Calculated properties

Q: What does DFT-HSE06 give for adjacent substitutional niobium (on the molybdenum site) and chlorine (on the sulfur site) in free-standing monolayer 2H-MoS2?
A: The thermodynamically stable charge state with the Fermi level at mid-gap is 0.00 e and the unique stable charge state is 0.00 e.

Q: What does dielectric-dependent range-separated hybrid r2SCAN give for (NO)_S defect in isolated 1L 1T-HfS2?
A: The thermodynamically stable charge state with the Fermi level at mid-gap is -1 e, the most positive stable charge state is 0.00 e and the lower limit of the stable charge-state range is -1 e.

Task: estimate the DFT-HSE06 result for F on Sb's site in free-standing monolayer antimonene (buckled honeycomb).
Answer: thermodynamically stable charge state with the Fermi level at mid-gap 0.00 e, most positive stable charge state 0.00 e and lower limit of the stable charge-state range -1 e

Q: What does DFT-HSE06 give for OH on S's site in free-standing monolayer WSSe (Janus 2H)?
A: The thermodynamically stable charge state with the Fermi level at mid-gap is 1 e, the most positive stable charge state is 1 e and the lower limit of the stable charge-state range is 0.00 e.

Q: What does DFT-HSE06 give for a Li-for-Ga substitution in zinc-blende gallium(III) phosphide (F-43m) (with the pure elements as reservoirs) (remark: not checked against measurements)?
A: The equilibrium charge state for a mid-gap Fermi level is -2 e, the ΔEf(q = -1) with the Fermi energy at the VBM is 2.83 eV and the ΔEf(q = -2) with the Fermi energy at the VBM is 3.36 eV.

Q: What does dielectric-dependent range-separated hybrid r2SCAN give for a pair of neighbouring C_S substitutional defects in the same plane of a free-standing 2H-WS2 monolayer (remark: a charge is only barely stable)?
A: The thermodynamically stable charge state with the Fermi level at mid-gap is 0.00 e, the most positive stable charge state is 1 e and the lower limit of the stable charge-state range is -2 e.

Task: estimate the rev-vdW-DF2 result for W substitutional at the Te site of freestanding single-layer 2H-MoTe2.
Answer: thermodynamically stable charge state with the Fermi level at mid-gap 0.00 e

Task: estimate the rev-vdW-DF2 result for K adatom on a freestanding 1T-phase HfSe2 monolayer.
Answer: thermodynamically stable charge state with the Fermi level at mid-gap 1 e

Task: estimate the DFT-HSE06 result for P_Se in freestanding 1L WSe2 (2H phase, biaxial strain ε = +2%).
Answer: thermodynamically stable charge state with the Fermi level at mid-gap -1 e, most positive stable charge state 0.00 e and lower limit of the stable charge-state range -1 e

Q: What does rev-vdW-DF2 give for atomic nickel adsorbed on a freestanding monolayer of gray arsenic?
A: The thermodynamically stable charge state with the Fermi level at mid-gap is 0.00 e.

Q: What does r2SCAN+rVV10 give for Al_P in single-layer phosphorene without substrate?
A: The thermodynamically stable charge state with the Fermi level at mid-gap is 0.00 e.

Q: What does dielectric-dependent range-separated hybrid r2SCAN give for substitutional defect Sb_Se in an unsupported GaSe sheet one monolayer thick?
A: The thermodynamically stable charge state with the Fermi level at mid-gap is -1 e, the most positive stable charge state is 1 e and the lower limit of the stable charge-state range is -1 e.

Q: What does rev-vdW-DF2 give for vanadium on Mo's site beside O on Se's site in free-standing monolayer 2H-MoSe2?
A: The thermodynamically stable charge state with the Fermi level at mid-gap is -1 e.